First-principles data

bare (110) face of tungsten, reaction [C6H13S]* + MoCl5 → Cl* + [C6H13S]MoCl4 at a full inhibitor layer of hexanethiol (bound by HexSH → C6H13S* + ½ H2; 6.1 per nm²), supercell area of 1.48 nm²; r²SCAN+rVV10 (remark: not checked against measurements; the top may be a constrained point on the way into the layer); saddle-point energy relative to the isolated reactants: 2.22 eV
a-Al$_2$O$_3$ (7.2 OH/nm²), reaction O-H* + CoCp(CO)2 → O-Co(CO)2* + CpH (CoCp(CO)2 = dicarbonyl(cyclopentadienyl)cobalt), supercell area of 1.11 nm²; ωB97M-V//r²SCAN+rVV10 (remark: r2SCAN+rVV10 missed its lab check on barriers; one patch of a glass that a learned potential made; the slab has a lower form); saddle-point energy relative to the isolated reactants: 0.88 eV
a-SiO$_2$ (4.1 OH/nm²), reaction O-[C3H9Si]* + HfCp(NMe2)3 → O-Hf(C5H5)(NMe2)2* + [C3H9Si]NMe2 (HfCp(NMe2)3 = (cyclopentadienyl)tris(dimethylamido)hafnium) at a full inhibitor layer of (dimethylamino)trimethylsilane (bound by SiMe3(NMe2) + H* → SiC3H9* + C2H7N; 2.8 per nm²), supercell area of 1.45 nm²; HSE06-D3(BJ)//r²SCAN+rVV10 (remark: not checked against measurements; an unconfirmed saddle; one patch of a glass that a learned potential made; the slab has a lower form); saddle-point energy relative to the isolated reactants: 2.10 eV; activation energy E$_a$ referenced to the adsorbed state: 2.78 eV
bare Ru(0001), reaction Ru(tmm)(CO)3 → C7H5O3Ru* + H* (by C-H scission; Ru(tmm)(CO)3 = tricarbonyl(trimethylenemethane)ruthenium) at a full inhibitor layer of trimethoxy(propyl)silane (bound by Si(nPr)(OMe)3 → SiC6H15O3* + ½ H2; 1.9 per nm²), 1.57 nm² cell; r²SCAN+rVV10 (remark: not checked against measurements; an unconfirmed saddle; the inhibitors move aside, over an unknown barrier); saddle-point energy relative to the isolated reactants: 0.14 eV; activation energy E$_a$ referenced to the adsorbed state: 0.69 eV; ΔE$_{TS}$ = E$_{TS}$(with inhibitor) − E$_{TS}$(without inhibitor), best site on each surface: 3.77 eV
a-HfO$_2$ (6.7 OH/nm²), reaction O-H* + HfCp2Me2 → O-Hf(C5H5)2Me* + CH4 (HfCp2Me2 = bis(cyclopentadienyl)dimethylhafnium) at a full inhibitor layer of trimethoxy(propyl)silane (bound by Si(nPr)(OMe)3 + H* → SiC5H13O2* + CH4O; 2.5 per nm²), less one molecule per cell,, supercell area of 1.19 nm²; optB88-vdW//r²SCAN+rVV10 (remark: not checked against measurements; one patch of a glass that a learned potential made); saddle-point energy relative to the isolated reactants: 0.12 eV; activation energy E$_a$ referenced to the adsorbed state: 1.39 eV; ΔE$_{TS}$ = E$_{TS}$(with inhibitor) − E$_{TS}$(without inhibitor), best site on each surface: 0.58 eV; adsorbed-product state energy with respect to the isolated reactants: -1.93 eV; overall reaction energy, separated reactants to separated products: -2.02 eV
hydrogenated amorphous silicon nitride (SiN:H) with 20% H (modelled as Si44N62H26), reaction Si-H + NH3 → Si-NH2 + H2 of one molecule with one Si-H bond, lowest found in a search over such bonds; r²SCAN+rVV10 (remark: barely checked against measurements; the glass is a bond-switching model; probably about 0.2 eV too low, to judge by coupled cluster on molecules); relative TS energy ΔE$_{TS}$ (w.r.t. the gas-phase reactant and guest-free glass): 0.77 eV
amorphous Ta2O5, reaction Ta-O + NH3 → Ta-NH2 + H-O of one molecule with one Ta-O bond, at one 1.92 Å bond picked for a low product, with the attacked Ta bonded to 5 O, and the leaving O to 2 Ta at an angle of 153° to the bond; r²SCAN on r²SCAN+rVV10 geometries (remark: barely checked against measurements; a learned potential made the glass; probably about 0.2 eV too low, to judge by coupled cluster on molecules; the search is unsure in glasses with a metal; the attacked bond doesn't fully break); relative TS energy ΔE$_{TS}$ (w.r.t. the gas-phase reactant and guest-free glass): 1.22 eV; E$_{TS}$ − E(lowest state of the molecule beside the bond): 1.71 eV
bare (110) face of molybdenum, reaction MoOF4 → MoF4* + O* at a full inhibitor layer of butanethiol (bound by BuSH → C4H9S* + ½ H2; 5.9 per nm²), less one molecule per cell,, supercell area of 1.54 nm²; rev-vdW-DF2//r²SCAN+rVV10 (remark: not checked against measurements; the inhibitors move aside, over an unknown barrier; the top may be a constrained point on the way into the layer); saddle-point energy relative to the isolated reactants: -0.94 eV; ΔE$_{TS}$ = E$_{TS}$(with inhibitor) − E$_{TS}$(without inhibitor), best site on each surface: 2.54 eV
bare (111) face of copper, reaction HfCp(NMe2)3 → Hf(C5H5)(NMe2)2* + NMe2* (HfCp(NMe2)3 = (cyclopentadienyl)tris(dimethylamido)hafnium) at a full inhibitor layer of butanethiol (bound by BuSH → C4H9S* + ½ H2; 6.1 per nm²), supercell area of 1.48 nm²; rev-vdW-DF2//r²SCAN+rVV10 (remark: not checked against measurements; a surface atom is drawn up, over an unknown barrier; from a constrained structure, not a true saddle; includes a rearrangement of the surface; the inhibitors move aside, over an unknown barrier); saddle-point energy relative to the isolated reactants: 2.23 eV; activation energy E$_a$ referenced to the adsorbed state: 2.70 eV; ΔE$_{TS}$ = E$_{TS}$(with inhibitor) − E$_{TS}$(without inhibitor), best site on each surface: 2.43 eV
bare TiN(100), reaction Ru(EtCp)2 → C14H17Ru* + H* (by C-H scission, on the surface's metal atoms; Ru(EtCp)2 = bis(ethylcyclopentadienyl)ruthenium) at a full inhibitor layer of butylamine (bound by BuNH2 → C4H10N* + ½ H2; 5.6 per nm²), 1.78 nm² cell; r²SCAN+rVV10 (remark: not checked against measurements; a higher saddle may lie on the way; from a constrained structure, not a true saddle; other bonds change too); saddle-point energy relative to the isolated reactants: 2.33 eV; ΔE$_{TS}$ = E$_{TS}$(with inhibitor) − E$_{TS}$(without inhibitor), best site on each surface: 2.01 eV
a-Si$_3$N$_4$ slab terminated by NH$_2$ (4.3 nm⁻²) and NH (4.3 nm⁻²), reaction [C4H10O3Si]H* + HfCp(NMe2)3 → [C4H10O3Si]Hf(C5H5)(NMe2)2* + HNMe2 (HfCp(NMe2)3 = (cyclopentadienyl)tris(dimethylamido)hafnium) at a full inhibitor layer of butyltrihydroxysilane (bound by Si(nBu)(OH)3 + NH2* → SiC4H11O3* + NH3; 3.4 per nm²), supercell area of 1.16 nm²; rev-vdW-DF2//r²SCAN+rVV10 (remark: not checked against measurements; an unconfirmed saddle; its edge-sharing tetrahedra may be unusually reactive; one patch of a glass that a learned potential made; the slab has a lower form); saddle-point energy relative to the isolated reactants: 0.23 eV; activation energy E$_a$ referenced to the adsorbed state: 0.86 eV
bare (0001) face of cobalt, reaction [C4H9S]* + Ru(tmm)(CO)3 → [C4H9S]Ru(tmm)(CO)2* + CO (Ru(tmm)(CO)3 = tricarbonyl(trimethylenemethane)ruthenium) at a full inhibitor layer of butanethiol (bound by BuSH → C4H9S* + ½ H2; 6.1 per nm²), supercell area of 1.47 nm²; optB88-vdW//r²SCAN+rVV10 (remark: not checked against measurements; from a constrained structure, not a true saddle); saddle-point energy relative to the isolated reactants: 7.36 eV; activation energy E$_a$ referenced to the adsorbed state: 7.75 eV